DFT results

With r²SCAN, we obtain for LaAuGa [Pnma] a net magnetic moment of 0.00 μB per atom.